Calculated properties

S at the Σ3 (111)[1-10] symmetric tilt grain boundary (coherent twin) in fcc Cu, substituting for Cu, 1.51 solute atoms per nm² by r2SCAN (remark: the solute's site lies off the boundary plane) => shortest sulfur-copper distance 2.52 Å, Bader partial charge on the S solute -0.75 e, segregation-induced normal expansion of the grain boundary, relative to the undecorated boundary 0.03 Å